DFT results

trigonal CaSiTeO₆ (#149); DFT-HSE06; κph(300 K) along a from HSE06 Boltzmann transport calculations 17.76 W m⁻¹ K⁻¹; lattice thermal conductivity κb at 300 K from HSE06 BTE calculations 17.76 W m⁻¹ K⁻¹; c-axis lattice thermal conductivity at 300 K from the Boltzmann transport equation with HSE06 5.96 W m⁻¹ K⁻¹; κ-weighted median phonon MFP (HSE06, BTE, 300 K) 46.3 nm; direction-averaged LTC in the isotopically pure limit at 300 K (phonon BTE at the HSE06 level) 14.17 W m⁻¹ K⁻¹; τ_4ph⁻¹/τ_tot⁻¹ for heat-carrying phonons at T = 300 K (HSE06, Boltzmann equation) 3.7 %